DFT results

[rVV10] Mg5Se4Te [I-4m2]: cell volume per atom = 28.3 Å³/atom